First-principles data

Cl6CsRbSr2 (Cmmm) / PET-OMat-S+D3(BJ) (machine-learned potential) / formation energy -2.58 eV/atom
AlNNbTi (P-6m2), neutral Ti interstitial (Ti(i)), 32 atoms per supercell / vdW-DF2 / density of states within about 0.4 eV of the Fermi level 0.526 states/eV per atom
V3W5 (Im-3m) / MS2 (remark: doubtful: it includes the strain energy of another functional's geometry) / formation energy -0.10 eV/atom
OTi12Zr6(11-20) surface (R-3m), t_film = 9.0 Å / DFT-r2SCAN / work function 3.18 eV
FeNi3Pt (Cm) / DFT-r2SCAN / density of states within about 0.4 eV of the Fermi level 0.943 states/eV per atom / spin polarisation near the Fermi level -67.76 % / largest spin moment on one atom 2.986 μB
CaGa4O7 (C2/c), Pd atom occupying a Ga lattice site (Pd(Ga)) (site 1 of 2), 6.25% Pd-doped / r2SCAN0 / calculated widest gap near the Fermi level 3.883 eV / calculated gap between filled and empty levels 3.883 eV / net spin moment of the cell 1 μB / largest spin moment on one atom 0.577 μB
SrBi2ZrO6 (R3) / DFT-HSE06 / volume 16.1 Å³/atom
Ag2Ga2La3NiSn (Amm2) / DFT-r2SCAN / mean distance from Ga to its 12 nearest neighbours 3.134 Å
Mo3Ru5(11-20) surface (P-6m2), t_film = 4.1 Å / DFT-PBEsol / work function 4.27 eV
GdGeSc (I4/mmm) / DFT-HSE06 (remark: doubtful: it includes the strain energy of another functional's geometry) / formation energy -0.84 eV/atom
C2N3Nb3Ta2 (P3m1), Se atom occupying a C lattice site (Se(C)) (next to 6 Ta), sublattice concentration 1/8 / DFT-PBEsol / substitution energy 1.57 eV
Cu4ZnZr (F-43m), neutral Cu vacancy (V(Cu)), 24 atoms per supercell, pure elements as reference / DFT (LDA) (remark: doubtful: it includes the strain energy of another functional's geometry) / formation energy 1.44 eV